Q: What does r2SCAN+D3(BJ)-ATM give for a (100)-oriented surface of AgCuHgSiS4 (space group I-4, tetragonal) (slab thickness = 8.3 Å)?
A: The surface energy is 0.77 J/m².